First-principles data

Formula, Space group, System, Functional, Result, measured
In8P5As3, Cm, "Ga substituting for In (site 4 of 6), 12.5% Ga", HSE06, cell length a 11.82 Å; b 8.370 Å; length of lattice vector c 10.26 Å; mean dopant–neighbour distance over the 4 closest atoms 2.411 Å; volumetric strain based on volume per atom -2.862 %, -
β1-Cu3Al, -, "point defect Zn_Cu (next to 8 Cu), 8.33% Zn", r²SCAN, cell length a 5.804 Å; mean dopant–neighbour distance over the 8 closest atoms 2.526 Å; volumetric strain based on volume per atom 1.131 %, -
intermetallic Pd4Au4Bi, No. 12, -, PBEsol, cell length a 9.552 Å; b 8.686 Å; length of lattice vector c 3.981 Å; density 15.73 g/cm3; average nearest-neighbour interatomic distance 2.830 Å; mean separation ⟨d⟩ between gold and its 12 closest neighbors 2.860 Å, -
LiMgCl2Br, P21/m, -, HSE06, cell length a 6.557 Å; b 3.813 Å; length of lattice vector c 9.502 Å; density 2.631 g/cm3; average nearest-neighbour interatomic distance 2.483 Å; β (conventional cell) 104.7 deg, -
rhombohedral LaGaO3, R-3c, -, PBEsol, cell length a 5.523 Å; length of lattice vector c 13.27 Å, "a = 5.543, c = 13.437 Å (trigonal)"
Al5AsSe4, No. 71, -, PBEsol, cell length a 3.776 Å; b 5.351 Å; length of lattice vector c 19.03 Å; density 4.540 g/cm3; average nearest-neighbour interatomic distance 2.645 Å; mean separation ⟨d⟩ between selenium and its 6 closest neighbors 2.695 Å, -
calcium indium chloride (CaInCl3), No. 63, "point defect Hg_In, 1 in 6", r2SCAN+rVV10, cell length a 4.033 Å; b 13.15 Å; length of lattice vector c 10.28 Å; mean dopant–neighbour distance over the 8 closest atoms 3.227 Å; volumetric strain based on volume per atom -1.238 %, -
V3O7, Pmmn, "N substituting for O (site 1 of 3), 1 in 28", r2SCAN+D3(BJ), cell length a 5.379 Å; b 10.55 Å; length of lattice vector c 4.270 Å; average distance from the dopant site to its nearest neighbor 1.559 Å; volumetric strain based on volume per atom -0.097 %, -
tantalum niobium silicide (TaNb4Si3), No. 15, "point defect In_Si (next to 8 Nb and 2 Si), 1 in 12", r²SCAN, cell length a 11.30 Å; b 10.07 Å; length of lattice vector c 5.139 Å; mean dopant–neighbour distance over the 10 closest atoms 2.747 Å; volumetric strain based on volume per atom 1.966 %, -
bcc Fe, Im-3m, "Li substituting for Fe, 1 in 32", r²SCAN, cell length a 2.867 Å; mean dopant–neighbour distance over the 8 closest atoms 2.469 Å; volumetric strain based on volume per atom -0.049 %, -
BiSb3Se4Te2, Cm, "Cl substituting for Se (site 2 of 4), 1 in 12", rVV10, cell length a 7.409 Å; b 4.298 Å; length of lattice vector c 19.53 Å; mean dopant–neighbour distance over the 3 closest atoms 3.003 Å; volumetric strain based on volume per atom 1.133 %, -
C40 CrSi2, P6222, "Cu substituting for Cr, 1 in 9", r²SCAN, cell length a 4.388 Å; length of lattice vector c 6.339 Å; mean dopant–neighbour distance over the 10 closest atoms 2.532 Å; volumetric strain based on volume per atom 1.679 %, -
magnesium silicide (Mg2Si), No. 225, -, PBEsol, cell length a 6.326 Å, a = 6.351 Å
FeGe2, I4/mcm, -, r²SCAN, cell length a 5.929 Å; length of lattice vector c 4.910 Å, "a = 5.9, c = 4.94 Å (tetragonal)"
ruthenium nickel silicide (RuNiSi), No. 156, "point defect Pt_Ru (next to 5 Ni, 3 Ru and 6 Si), 16.7% Pt", r²SCAN, cell length a 4.025 Å; length of lattice vector c 5.110 Å; mean dopant–neighbour distance over the 14 closest atoms 2.680 Å; volumetric strain based on volume per atom 1.328 %, -
magnesium beryllium cadmium telluride (MgBeCd2Te4), No. 1, "point defect As_Te (site 1 of 4), 1 in 16", r²SCAN, cell length a 4.367 Å; b 7.725 Å; length of lattice vector c 7.734 Å; average distance from the dopant site to its nearest neighbor 2.216 Å; volumetric strain based on volume per atom -1.809 %, -